According to r2SCAN+rVV10//rev-vdW-DF2, the reaction Ni(CO)* → Ni* + CO* on Al/Ni-terminated NiAl(110) (remark: this method puts whole depositions too far uphill) has a reaction energy for separately adsorbed reactants and products of 0.44 eV.

At the r2SCAN+rVV10//rev-vdW-DF2 level, Ti(NH)I* dissociation into TiI* and NH* on the N/Ti-terminated TiN(100) surface (remark: this method puts whole depositions too far uphill) shows a reaction energy for separately adsorbed reactants and products of 2.38 eV.

At the r2SCAN+rVV10//rev-vdW-DF2 level, the reaction cyclo[C(CH2CH3)CH2CH2CHCH]* → EtCpH* + H* on Rh(111) (EtCpH: 1-ethylcyclopentadiene) (remark: not checked against measurements; the slab's lower magnetic state isn't used) shows a reaction energy for separately adsorbed reactants and products of -0.45 eV.

At the HSE06-D3(BJ)//r2SCAN+rVV10 level, the reaction Ru(dmbd)(CO)3 → Ru(dmbd)(CO)2* + CO (Ru(dmbd)(CO)3 = tricarbonyl(2,3-dimethylbutadiene)ruthenium) on a-WO3 surface (4.1 OH nm⁻²) representing the native oxide of tungsten (simulation cell cross-section 1.46 nm²) (remark: not checked against measurements; one patch of a glass that a learned potential made) shows a reaction energy before product desorption, relative to the separated reactants of 0.68 eV, a ΔE_rxn (separated reactants → separated products) of 0.82 eV and a by-product desorption energy of 0.14 eV.

At the optB88-vdW//rev-vdW-DF2 level, the reaction CH2CHCH* → CHCHCH* + H* on Hf/N-terminated HfN(100) (remark: not checked against measurements; the program warned about an electronic state) shows a reaction energy for separately adsorbed reactants and products of 0.14 eV.

At the RPBE//rev-vdW-DF2 level, the elementary step *BF → *B + *F on W(110) (remark: not checked against measurements) shows a reaction energy for separately adsorbed reactants and products of 0.59 eV.

According to RPBE//rev-vdW-DF2, the reaction CuI* → Cu* + I* on Al-terminated θ-CuAl2(001) precovered with 10.9 Al per nm² (1.46 nm² cell) (remark: this method puts whole depositions too far uphill; an adsorbed state may be short-lived; it may split as it lands) has a reaction energy for separately adsorbed reactants and products of -0.20 eV.

At the optB88-vdW//rev-vdW-DF2 level, SiCl2N(C(CH3)(NCH3))(CH3)* → SiClN(C(CH3)(NCH3))(CH3)* + Cl* on the Si-terminated NiSi2(111) surface (remark: not checked against measurements) shows a reaction energy for separately adsorbed reactants and products of -0.17 eV.

At the rev-vdW-DF2 level, the reaction C2H2* → 2 CH* on Si-terminated MnP-type RhSi(011) (axes b < a < c) (remark: not checked against measurements) shows a reaction energy for separately adsorbed reactants and products of 1.62 eV.

At the rev-vdW-DF2 level, the reaction CCHCHCCCO* → CCHCHCC* + CO* on Ir(211) (remark: not checked against measurements) shows a reaction energy for separately adsorbed reactants and products of -1.39 eV.

According to optB88-vdW//rev-vdW-DF2, CH3NH2(ads) → CH2NH2(ads) + H(ads) on hexagonal MoSi2(10-11) (Si termination) (remark: not checked against measurements; the surface itself rearranges) has a reaction energy for separately adsorbed reactants and products of 0.06 eV.

According to rev-vdW-DF2//r2SCAN+rVV10, the etch step (*O)(*Si)(*SiH)SiH + H(g) → (*O)(*Si)SiH2 + *SiH• (H• breaking the Si-Si dimer bond; O inserted in one of its back bonds) on Si(100)-(2×1), with one H on each dimer atom (1.18 nm² cell) (remark: not checked against measurements) has a reaction energy from the separated reactants to the product of -1.47 eV.